We ran r²SCAN+D3(BJ)-ATM on rhombohedral ZnHfO₃ (No. 161) and found that its electron effective mass is 0.41 m0.
When orthorhombic distrontium cuprate (No. 71) is calculated with r²SCAN (remark: without LO-TO splitting), the highest phonon wavenumber at q = 0 (without LO–TO splitting) is 523 cm^-1.
When ZnNiGaAl (P4mm) is calculated with GGA-PBEsol, the calculated band-gap energy is 0.00 eV.
We ran HSE on Zr2S3Se (Pm) and found that its calculated smallest direct gap is 1.654 eV and its direction-averaged hole mass mh (harmonic mean) is 0.730 m0.